BaPtZn (P63/mmc) / HSE06 (remark: doubtful) / near-Fermi-level density of states (DOS, window half-width ≈ 0.2 eV) 0.346 states/eV per atom
Hf$_{2}$NbCN$_{2}$ (I4mm, no. 107) / vdW-DF-cx / near-Fermi-level density of states (DOS, window half-width ≈ 0.2 eV) 0.296 states/eV per atom